We ran r²SCAN on defect complex of C_O and H near the interface of amorphous HfO2 on amorphous InGa3Zn2O8 (6.8 Å into the amorphous InGa3Zn2O8 from interface 2) (remark: one site in one model; one charge is only metastable; the glass itself may hold the carrier; the passivant doesn't stay bonded at the defect; includes a wider rearrangement of the stack; an unsure charge correction; its depth differs with its charge; the same calculation in HSE06 missed its lab check) and found that its E(+7/+5) − EV, with EV of amorphous InGa3Zn2O8 is 1.97 eV. We ran HSE on N_O point defect close to the interface of amorphous Al2O3 on amorphous InGa3Zn2O8 (1.8 Å into the amorphous Al2O3 from interface 1, at a site bonded to 2 Al + 1 Ga) (remark: one site in one model; includes a wider rearrangement of the stack; not converged with the cell's size; this method missed its lab check) and found that its E(+3/+2) − EV, with EV of amorphous InGa3Zn2O8 is 1.15 eV, its conduction band minimum of amorphous InGa3Zn2O8 minus the (+3/+2) charge transition level is 1.71 eV, its E(+3/+2) − EV, with EV of amorphous Al2O3 is 0.86 eV and its conduction band minimum of amorphous Al2O3 minus the (+3/+2) charge transition level is 4.58 eV.